Calculated properties

aluminum orthoniobate in P2/c, No. 13 by PBEsol → bulk modulus 209 GPa
K2AuH5 in I4mm, No. 107 by PBEsol → bulk modulus 15 GPa
SnHg2Zn2Te5 in R3m, No. 160 by PET-MAD-S 1.6 (machine-learned potential) → bulk modulus 37 GPa
LaZnGa2Al4 in P4/mmm by PET-MAD-S 1.6 (machine-learned potential) → bulk modulus 80 GPa
Hg3Mg3ZnSe7 in R3 by PET-OMat-S (machine-learned potential) → bulk modulus 45 GPa
ordered Sc0.4Ga0.2Al0.4N in R3m, No. 160 by SevenNet-0+D3(BJ) (machine-learned potential) → bulk modulus 239 GPa
NbVMo2 in P4/mmm, No. 123 by PET-OMAD-S (machine-learned potential) → bulk modulus 207 GPa
Mg3Y2O6 in R3m by MACE-MPA-0+D3(BJ) (machine-learned potential) → bulk modulus 99 GPa
Mg3CdO4 in P-6m2 by PBEsol → bulk modulus 126 GPa
SnSi3CGe3 in P3m1, No. 156 by PBEsol → bulk modulus 88 GPa
ordered Hf0.25Ti0.75C in Cmmm, No. 65 by PBEsol → bulk modulus 259 GPa
GeC3 in Imm2, No. 44 by r2SCAN → bulk modulus 262 GPa
BeAl2SiN4 in I-42m, No. 121 by PET-OMAD-S (machine-learned potential) → bulk modulus 204 GPa
HfPSe in Immm by PBEsol → bulk modulus 123 GPa
Ca2MgSbAs in Cmc21, No. 36 by PET-OMat-S (machine-learned potential) → bulk modulus 38 GPa
MgTiRuIr in F-43m, No. 216 by PBEsol → bulk modulus 200 GPa
SrMg2Ag3 in P6/mmm, No. 191 by MACE-MPA-0 (machine-learned potential) → bulk modulus 40 GPa
AgCu3Al4 in Cmmm, No. 65 by MACE-MPA-0 (machine-learned potential) → bulk modulus 105 GPa
MoCo8 in I4/mmm, No. 139 by PET-OMat-S (machine-learned potential) → bulk modulus 177 GPa
ordered InP0.2As0.8 in I-4, No. 82 by PET-OMAD-S (machine-learned potential) → bulk modulus 55 GPa
calcium magnesium silicide in F-43m, No. 216 by PBEsol → bulk modulus 46 GPa
InAlSe2 in C2/c by PBEsol → bulk modulus 23 GPa
CaPdLiZn in R3m, No. 160 by PET-MAD-S 1.6 (machine-learned potential) → bulk modulus 46 GPa
GaAl2As3 in P31m by GFN1-xTB (tight binding) → bulk modulus 64 GPa
Nb4Cu in Fmmm by PET-OMat-S (machine-learned potential) → bulk modulus 163 GPa
GaSiP in R3m, No. 160 by PET-OMAD-S (machine-learned potential) → bulk modulus 80 GPa
In4NPAs2 in Amm2, No. 38 by PET-MAD-S 1.6 (machine-learned potential) → bulk modulus 70 GPa
dicalcium diphosphate in C2/m, No. 12 by MACE-MPA-0 (machine-learned potential) → bulk modulus 88 GPa
PtCuS2 in Pmna, No. 53 by PBEsol → bulk modulus 109 GPa
ordered Ga0.2Al0.8As0.8Sb0.2 in I-4m2, No. 119 by PBEsol → bulk modulus 67 GPa
Cs2Li4BiSb in Pmm2, No. 25 by PBEsol+D3(BJ)+SOC → bulk modulus 19 GPa
SrMgTl2Cl6 in R-3, No. 148 by MACE-MPA-0 (machine-learned potential) → bulk modulus 22 GPa